Simulation summary

| Compound | Symmetry | Functional | Principal component of the electric field gradient at the cesium site [×10²¹ V/m²] | Principal component of the electric field gradient at the lead site [×10²¹ V/m²] | Principal component of the electric field gradient at the chlorine site [×10²¹ V/m²] | Asymmetry parameter of the electric field gradient at Cl | Absolute value of eQV_zz/h at the chlorine nucleus [MHz] | Highest zero-field quadrupole resonance frequency of the Cl nuclei [MHz] |
|---|---|---|---|---|---|---|---|---|
| cubic CsPbCl3 | Pm-3m | r2SCAN+rVV10 | 0.00 | 0.00 | 7.70 | 0.00 | 15.2 | 7.60 |